HLE16 run on NpO2 (Fm-3m) finished: net spin moment = 1.00 μB/atom
r2SCAN meta-GGA run on MgTiPt6 (P4/mmm), neutral Mg vacancy, 32-atom cell, from the pure elements finished: formation enthalpy = 3.38 eV
r2SCAN meta-GGA run on monoclinic YLa5As6 (C2/m, monoclinic), (0 1 0) surface plane, 19.3 Å thick layer finished: E_surf = 1.20 J m⁻²
DSH run on 2H-silver aluminum oxide finished: computed width of the largest electronic gap close to EF = 3.491 eV, computed energy gap between occupied and unoccupied states = 3.491 eV [expt.: AgAlO2 (orthorhombic β, Pna21): band gap = 2.95 eV]
DFT-LDA run on trigonal OsCrTlO6 (P312, trigonal), neutral Tl self-interstitial (Tl_i), 27-site supercell (remark: doubtful: the moment doesn't fit the electron count, so bands are partly filled on this k-mesh) finished: net μ_spin per cell = 7.182 Bohr magnetons, maximum atom-resolved spin moment = 1.908 Bohr magnetons
DFT (PBEsol) run on tetragonal BiTi7 (I4/mmm, tetragonal) (remark: doubtful: it relaxed to a cell whose proportions differ from the given one's by over 8%) finished: average DOS within approximately ±0.4 eV of the Fermi level = 1.354 states/eV per atom
MACE-MPA-0+D3(BJ) (machine-learned potential) run on tetragonal ordered YOBr0.5I0.5 (P4mm, tetragonal), atomically thin sheet, 1 layer thick finished: E_form = -3.07 eV/atom
HSE06@PBE run on Ga4AlAs5 (Imm2), (100) surface, 8.1 Å film finished: VBM depth below vacuum = 5.42 eV
DFT-LDA run on Ba6Mg2In (Fmmm), neutral Ba vacancy (next to 9 Ba, 2 In and 2 Mg), 27-atom cell, from the pure elements (remark: doubtful: it includes the strain energy of another functional's geometry) finished: formation enthalpy = 2.12 eV
SevenNet-l3i5 (machine-learned potential) run on Sc3RuAl3Sn2 (P-62m) finished: lowest Γ-point phonon frequency excluding acoustic modes (imaginary reported as negative) = 97.35 cm^-1
r2SCAN meta-GGA run on orthorhombic Al4RhCoIr (Amm2, orthorhombic) finished: E_form = -0.78 eV/atom
DFT (PBEsol) run on rhombohedral CrTi2Zr2N5 (R3m, rhombohedral), neutral vacant Zr site (Vac_Zr) (site 1 of 2), 40-atom simulation cell, with respect to the elemental phases finished: formation enthalpy = 3.11 eV
PBEsol+D3 run on rhombohedral In2Zn2O5 (R3m, rhombohedral) finished: E_form = -1.58 eV/atom
MACE-MPA-0 (machine-learned potential) run on zinc(II) oxide, H at the O position (H_O), 1 of 24 replaced finished: substitution energy = 3.74 eV
DFT (PBEsol) run on monoclinic ordered In0.4Ga0.6As0.6Sb0.4 (Cm, monoclinic), (0 1 0) surface plane, 8.5 Å thick layer finished: E_surf = 0.51 J m⁻²
DFT-LDA run on orthorhombic Ni3Pt3Co (Imm2, orthorhombic), (0 1 0) surface plane, 9.0 Å thick layer finished: average DOS within approximately ±0.2 eV of the Fermi level = 1.488 states/eV per atom, spin polarization P close to the Fermi level = -55.55 %, maximum atom-resolved spin moment = 1.966 Bohr magnetons
DFT-LDA run on hexagonal Al3In2RhY3 (P-62m, hexagonal), (10-10) surface plane, 12.3 Å thick layer (remark: doubtful: it includes the strain energy of another functional's geometry) finished: E_surf = 1.39 J m⁻²
MS1 run on tetragonal AlFe4Si3 (P4/mmm, tetragonal) finished: average DOS within approximately ±0.4 eV of the Fermi level = 0.297 states/eV per atom
HISS run on monoclinic Sn6In5 (C2/m, monoclinic), (1 1 0) surface plane, 10.8 Å thick layer finished: work function φ = 4.13 eV
r2SCAN meta-GGA run on SrRu2O6 (P-31m), (10-11) surface, 10.2 Å film finished: average nearest-neighbor distance ⟨dNN⟩ = 1.915 Å, separation of the film's two opposite outermost atomic planes = 9.663 Å, shortest interatomic distance = 1.714 Å
HSE06 hybrid DFT run on tetragonal Y2Ge3N4O3 (P-42_1m, tetragonal), (1 0 0) surface plane, 7.8 Å thick layer finished: average nearest-neighbor distance ⟨dNN⟩ = 1.821 Å, separation of the film's two opposite outermost atomic planes = 6.650 Å, shortest interatomic distance = 1.692 Å
HSE06 hybrid DFT run on tetragonal ordered InP0.25As0.5Sb0.25 (P-42m, tetragonal), neutral As on the P site (As_P), 32-site supercell finished: computed width of the largest electronic gap close to EF = 0.281 eV, computed energy gap between occupied and unoccupied states = 0.281 eV
EAM (force field) run on monoclinic Ni5Fe2 (C2/m, monoclinic), (1 0 0) surface plane, 5.0 Å thick layer finished: E_surf = 1.99 J m⁻²
r2SCAN meta-GGA run on cubic W2TaTi (F-43m, cubic), (1 1 0) surface plane, 9.0 Å thick layer finished: E_surf = 2.73 J m⁻²
r2SCAN meta-GGA run on orthorhombic ordered AlAs0.5Sb0.5 (Pmm2, orthorhombic), neutral interstitial H (H_i), 48-site supercell finished: maximum host-atom displacement Δr_max = 0.596 Å
SOGGA run on Sc5ZrRu6 (C2/m) finished: average DOS within approximately ±0.4 eV of the Fermi level = 0.872 states/eV per atom
DFT (PBEsol) run on orthorhombic Zn3SSeTe (Imm2, orthorhombic) finished: electron band mass = 0.11 m₀
HSE06 hybrid DFT run on orthorhombic SnZn5Sc6 (Cmmm, orthorhombic), (0 1 0) surface plane, 14.2 Å thick layer finished: computed band gap = 0.00 eV
DFT (PBEsol) run on monoclinic CdZnSiF8 (Cm, monoclinic) (remark: doubtful: the cell and its end members may not have kept one structure) finished: energy relative to the composition-weighted average of Zn2SiF8 and Cd2SiF8 in their C2/m forms = 13.47 meV per atom
PBEsol+U run on cubic zirconium pyrovanadate (Pa-3, cubic), Pt at the Zr position (Pt_Zr), 1 of 4 replaced finished: computed width of the largest electronic gap close to EF = 1.703 eV, computed energy gap between occupied and unoccupied states = 1.703 eV [expt.: undoped ZrV2O7 (Pa-3): optical gap = 2.05 eV (ceramic, 298 K, UV-vis absorption)]
HSE06 hybrid DFT run on CaY2Cu6 (P6/mmm), (10-10) surface, 18.8 Å film finished: computed band gap = 0.00 eV
HSE06 hybrid DFT run on cubic Mn2NbZr (Fm-3m, cubic), (1 1 0) surface plane, 8.7 Å thick layer finished: computed band gap = 0.00 eV